At the vdW-DF2 level, half-Heusler NbCoSb (space group F-43m) (+2.4% biaxial strain in the (001) plane) shows a mean atomic volume of 20.0 Å3/atom.
According to PBEsol, HfTa$_2$C$_3$ (space group I4/mmm, tetragonal) has a mean atomic volume of 11.3 Å3/atom.